DFT results

With DFT (PBEsol), we obtain for Mg2GeSe4 [I-42m] an incompressibility of 28 GPa.

With DFT (PBEsol), we obtain for BaAgP [P-6m2] (remark: doubtful: the gap is so narrow that the bands may be crossed or inverted) a theoretical E_g (direct) of 0.747 eV.

Calculations on Cs2ThBr5I [I4mm] with r2SCAN meta-GGA (remark: doubtful) yield a hole effective mass (harmonic mean over directions) of 1.186 m_0.

With PET-MAD-S 1.6+D3(BJ) (machine-learned potential), we obtain for La2YF3At6 [Cm] a modulus of rigidity (Hill average) of 12.67 GPa, an isotropic Young's modulus in the Voigt–Reuss–Hill (VRH) scheme of 32.68 GPa, a maximum zone-centre phonon frequency ω_max of the modelled cell of 259.0 1/cm, a LaFAt2–YFAt2 mixing energy (R3m endmembers as reference) of 16.18 meV/atom and a VRH Poisson's ratio of 0.290.